Computed values

Compound & Symmetry & Method & net magnetization [μB per atom] \\
\hline
MoRe2As7 & #42 & r2SCAN+rVV10 & 0.00 \\